{"compound": "individual Zn adatom at the Hf(0001) B-step with triangular microfacets", "method": "r²SCAN+rVV10", "remark": "this method missed its lab check on barriers; the slab's magnetism may be an artefact", "hopping barrier on the upper terrace [eV]": 0.216, "hopping barrier along the step's foot [eV]": 0.524, "barrier for descending the step by a hop, from its upper edge [eV]": 0.725, "Ehrlich-Schwoebel barrier by a hop (descent saddle less terrace saddle) [eV]": 0.527, "barrier for descending the step by exchange, from its upper edge [eV]": 0.664, "Ehrlich-Schwoebel barrier by exchange (descent saddle less terrace saddle) [eV]": 0.465}
{"compound": "Mg-doped zinc-blende BeO (16.7% of cations replaced)", "system": "0 GPa, Be40Mg8O48 quasirandom supercell, single configuration", "method": "HSE06 on r²SCAN+rVV10 geometries", "remark": "this method missed its lab check", "calculated band gap (counting any defect levels) [eV]": 8.0}
{"compound": "a free-standing (101) film of 6 cation layers cut from tetragonal (P42/nmc) Hf0.5Zr0.5O2", "system": "indexed on a 3.6 × 3.6 × 5.2 Å cell, Hf and Zr in alternate planes, bare, doped with 2 Sc for Hf and 1 O vacancy per 45 Å² cell, dopants in the second cation layer", "method": "LDA on r²SCAN+rVV10 geometries", "remark": "the same calculation in r2SCAN+rVV10 missed its lab check; the doped film is only metastable; the doped film is only metastable with the dopants in the middle; includes a rearrangement of a face with the dopants in the middle", "segregation energy from the film's middle (negative if favorable) [eV per Sc]": -0.513}
{"compound": "amorphous InZnO_x (In/Zn = 5/1)", "system": "O atom (bonded to 3 In and 1 Zn at 2.04 to 2.39 Å), undefected host, quenched structure no. 3", "method": "r²SCAN with semicore states", "remark": "such values missed their lab check; a learned potential made the glass", "quadrupole coupling C_Q of ¹⁷O [MHz]": 3.75}
{"compound": "amorphous HfO2 on single-layer WS2", "system": "O atom (bonded to 4 Hf at 2.06 to 2.44 Å; 4.2 Å from the defect's centre; 4.1 Å into the amorphous HfO2 from the other interface) at an O vacancy (charge +2; 6.2 Å into the amorphous HfO2 from the interface) in a stack", "method": "PBEsol ΔSCF on HSE06+D3(BJ) geometries", "remark": "atoms' shifts narrowly missed their lab check; one small model of the interface; includes a wider rearrangement of the stack", "core-level O 1s binding-energy shift (relative to the mean line inside the amorphous HfO2 without the defect) [eV]": 0.62, "initial-state part of the O 1s shift (relative to the mean line inside the amorphous HfO2 without the defect) [eV]": 0.62, "final-state (screening) part of the O 1s shift (relative to the mean line inside the amorphous HfO2 without the defect) [eV]": 0.00}
{"compound": "In2O3 in the amorphous state", "system": "reaction In-O + CH3OH → In-OCH3 + H-O of one molecule with one In-O bond, at one representative 2.16 Å In–O bond, attacked In coordinated by 6 O, leaving O by 4 In at 100°, 110° and 127° to that bond", "method": "r²SCAN on r²SCAN+rVV10 geometries", "remark": "the same calculation in r2SCAN+rVV10 missed its lab check on reaction energies; a learned potential made the glass; other bonds change too; the search is unsure in glasses with a metal; the molecule falls apart with no barrier; includes a lasting rearrangement of the glass", "reaction energy (from the free gas and the empty glass, negative if favourable) [eV]": 3.57}
{"compound": "zinc blende Si0.5Ge0.5", "system": "vacancy–tin defect pair (V_Si–Sn_Ge), an ordered alloy, charge -1, spin 1/2, about Cs symmetry, nucleus: Si with 4 Ge at 2.40 to 2.46 Å, 4.54 Å from the atom with the most spin", "method": "PBEsol on HSE06 geometries", "remark": "sensitive to the k-mesh; the isotropic part lacks core polarization", "isotropic ²⁹Si hyperfine coupling a [MHz]": 1.57, "axial ²⁹Si hyperfine coupling b (A∥ = a + 2b) [MHz]": 0.48}
{"compound": "bilayer of a-HfO2 on top of a-InGaZnO4", "system": "O atom (bonded to 4 Hf at 2.20 to 2.46 Å; 1.3 Å from the defect's centre; 3.0 Å into the amorphous HfO2 from the interface) at an O vacancy (charge +2; 3.7 Å into the amorphous HfO2 from the interface) in a stack", "method": "HSE", "remark": "one small model of the interface; includes a wider rearrangement of the stack", "intrinsic-atomic-orbital (IAO) charge of O (ground state) [e]": -0.83}
{"compound": "amorphous In-Ga-Zn oxide (In:Ga:Zn = 1:4:1)", "system": "O atom (bonded to 2 In, 1 Ga and 1 Zn; 2.46 Å from the defect) at interstitial H (charge +1; as a hydroxyl; nearest metals Zn at 2.4 Å, In at 2.7 Å, In at 2.8 Å, Zn at 2.9 Å and Ga at 3.2 Å)", "method": "r²SCAN", "remark": "such values missed their lab check; a learned potential made the glass", "quadrupole coupling C_Q of ¹⁷O [MHz]": -2.76, "field-gradient asymmetry η": 0.47}
{"compound": "gas-phase ligand exchange NbCp(CO)4 + Al(CH3)3 → Nb(CH3)(CO)4 + Al(CH3)2Cp", "method": "PW6B95-D3(BJ)//ωB97X-D3(BJ)", "remark": "not checked against measurements", "reaction enthalpy at 298 K [kJ/mol]": 241.6}
{"compound": "zinc-blende GaP", "space_group": "F-43m", "system": "Ga on P's site, charge 0, spin 1, about C3v symmetry, nucleus: Ga with 1 Ga at 2.35 Å and 3 P at 2.36 to 2.37 Å, 2.35 Å from the atom with the most spin", "method": "r²SCAN on HSE06 geometries", "remark": "the ground state is unsure", "net spin on the atom (in its Voronoi cell) [electrons]": 0.001}
{"compound": "the gas-phase reaction CoCp2 + Si(OH)3(Si(OH)3) → Co(Si(OH)3)Cp + Si(OH)3(cyclo[CHCHCHCHCH])", "system": "second reactant: a molecular model of an oxygen vacancy, which is an Si-Si bond; surface modeled: silica", "method": "ωB97X-D3(BJ)", "remark": "another of the model's groups binds in the highest saddle, which may lie too low", "activation entropy at 298 K and 1 bar (from separated reactants, quartet path) [J/(mol K)]": -206.2, "zero-point contribution to the activation enthalpy (from separated reactants, quartet path) [kJ/mol]": 10.4}
{"compound": "unsupported (0001) slab of corundum-type α-Al2O3 (space group R-3c) containing 7 cation layers", "system": "indexed on a 4.8 × 4.8 × 13.0 Å cell, 2×2 cell, bare, 2 Mg for Al and 1 O vacancy per 78 Å² cell, dopants in the second cation layer", "method": "PBEsol on r²SCAN+rVV10 geometries", "remark": "not checked against measurements", "solution energy (taking up rock-salt MgO and giving off corundum) [eV per Mg]": 1.474, "change on doping in the vacuum-level step (face near the dopants minus far face) [eV]": -0.10}
{"compound": "HfF4(100)", "system": "ligand transfer F* + CH3COOH → CH3COO* + HF, which hands CH3COO to a top Hf atom (originally bonded to 6 F), 1.52 nm² cell", "method": "RPBE//r²SCAN+rVV10", "remark": "not checked against measurements", "adsorption energy before reaction (negative if bound) [eV]": -0.67, "reaction energy (from the separated reactants to the adsorbed products, before desorption) [eV]": 0.32, "reaction energy (from the separated reactants to the separated products, in the surface's lowest form found) [eV]": 0.11}
{"compound": "WH(O)Cl3 + AlH3 → WH2(O)Cl2 + AlH2Cl (gas-phase ligand exchange)", "method": "CCSD(T)//ωB97X-D3(BJ)", "remark": "not checked against measurements", "reaction enthalpy at 298 K [kJ/mol]": -97.1}
{"compound": "non-attaching electron-impact ion-pair formation WCl5(py) → WCl5⁻ + pyridine⁺ in the gas phase", "system": "py: pyridine", "method": "B2GP-PLYP-D3(BJ)//ωB97X-D3(BJ)", "remark": "not checked against measurements", "thermochemical threshold energy at 0 K [eV]": 7.30}
{"compound": "amorphous In-Ga-Zn oxide (In:Ga:Zn = 2:3:1)", "system": "O atom (neighbours Ga at 1.93 Å (which has 5 O), In at 2.05 Å (5 O), In at 2.15 Å (5 O); 2.51 Å from the defect) at an O vacancy with one H 2.5 Å away (charge -1; as H on metal; the missing O was bonded to 2 In, 1 Ga and 1 Zn; the metals nearest to the vacant site are In at 1.6 Å, Ga at 1.7 Å, Zn at 2.3 Å, In at 2.6 Å and In at 3.5 Å)", "method": "HSE06 ΔSCF on r²SCAN geometries", "remark": "not checked against measurements; a learned potential made the glass; metals trap two of the electrons, and in HSE06 such forms are almost never as stable as charge +1; without the cell's charged background, about 0.2 eV higher per unit of positive charge", "core-level O 1s binding-energy shift (relative to its element's mean in the defect-free film) [eV]": -0.88}
{"compound": "V_O in amorphous In-Hf-O (In:Hf = 5:1 at. ratio)", "system": "averaged over 7 sites with 4 In neighbours around the O site, E_F at the CBM, relative to ½O2", "method": "HSE", "remark": "a learned potential made the glass; not checked against measurements; some of its traps are shallow in r2SCAN, and may ionise in a larger cell", "formation energy (charge 0) [eV]": 3.35}
{"compound": "Si2H6* → SiH3SiH2* + H* on Rh(111) with 2.5 Me-amd per nm²", "system": "1.57 nm² cell, Me-amd: N,N'-dimethylacetamidinate", "method": "harmonic transition-state theory on r²SCAN+rVV10//rev-vdW-DF2", "remark": "the same calculation in rev-vdW-DF2 missed its lab check on clean surfaces' barriers; the saddle has no imaginary mode on a rigid slab; the saddle is mainly another motion than the bond's breaking; the slab's lower magnetic state isn't used; further bonds break past the saddle", "log10 of the reaction probability per collision from the gas (300 °C, if the layer doesn't block it)": -2.6}
{"compound": "amorphous In-Ga-Zn-O (In:Ga:Zn = 1:3:6)", "system": "O atom (bonded to 2 Ga and 1 Zn; 3.31 Å from the defect) at an O vacancy (charge 0; the missing O was bonded to 1 Ga and 3 Zn; nearest metals Zn at 1.5 Å, Ga at 2.2 Å, Zn at 2.4 Å, Zn at 2.6 Å and Ga at 3.1 Å)", "method": "r²SCAN", "remark": "not checked against measurements; a learned potential made the glass; it may ionize in a larger cell; with the core hole its sign may differ", "initial-state O 1s binding-energy shift (relative to its element's mean in the defect-free film) [eV]": -0.19, "initial-state O 1s binding-energy shift (relative to the same atom without the defect) [eV]": -0.10}
{"compound": "hydrogen-passivated Si(100)-2×1 surface with one H bonded to each dimer Si atom", "system": "reaction Si-H* + SiH2(NHtBu)2 → Si-NHtBu* + SiH3(NHtBu) (ligand's swap with surface hydrogen), periodic cell with a 1.18 nm² cross section", "method": "rev-vdW-DF2//r²SCAN+rVV10", "remark": "not checked against measurements", "activation barrier (from the adsorbed state) [eV]": 1.36, "transition-state energy (relative to the separated reactants) [eV]": 0.76, "reverse barrier (from the adsorbed products) [eV]": 1.19, "overall barrier (largest rise from any state to a later one, desorption included) [eV]": 1.36}
{"compound": "Si3N4 on the polar faces of Al0.25Ga0.75N", "system": "Si atom (bonded to 1 H at 1.51 Å and 3 N at 1.68 to 1.78 Å; 2.3 Å from the defect's centre; 2.1 Å into the amorphous Si3N4 from the interface at the metal face (0001) of Al0.25Ga0.75N) at interstitial H (charge +1; 1.8 Å into the amorphous Si3N4 from the interface at the metal face (0001) of Al0.25Ga0.75N) in a stack", "method": "PBEsol ΔSCF on HSE06 geometries", "remark": "atoms' shifts narrowly missed their lab check; one small model of the interface; includes a wider rearrangement of the stack; a bond of the stack has broken; the frozen core made Si's shifts 12% too large in test molecules", "core-level Si 2p binding-energy shift (relative to the same atom without the defect) [eV]": -1.25, "initial-state part of the Si 2p shift (relative to the same atom without the defect) [eV]": -1.43, "final-state (screening) part of the Si 2p shift (relative to the same atom without the defect) [eV]": 0.18}
{"compound": "bare (-111) surface of monoclinic ZrO2", "system": "band of the antisymmetric Zr-O stretch of O bonded to Hf and three Zr (mixed with the Zr-O stretch of O bonded to Hf and two Zr; one mode per cell) at the reacting site after the step HfCl3* → HfCl2* + Cl* (earlier: HfCl4 dissociates at its bond to Cl), lateral cell size 1.3 nm²", "method": "GGA-PBEsol", "remark": "not checked against measurements; the product may have lower forms; less sure, as it couples to atoms that were held", "infrared intensity (per cell, field normal to the surface) [km/mol]": 0.0}
{"compound": "the second transition state in the aqueous cleavage of the Zr-O bond of Zr(OH)F2-OZr(OH)3 (a cluster model of ZrO2) by HCl", "system": "3 further explicit waters, etchant at 1 mol/L, its parts already together, a path on which the metal first binds the new group; at this point: Zr-O breaks", "method": "B3LYP-D4/C-PCM", "Zr-O distance (bond to the leaving group) [Å]": 3.364, "magnitude of the imaginary frequency [cm-1]": 65}